DFT results

We ran LDA on triclinic In3GaSe4 (space group P1, no. 1) and found that its theoretical largest spacing between adjacent energy levels near the Fermi level is 0.261 eV and its theoretical E_LUMO − E_HOMO is 0.261 eV.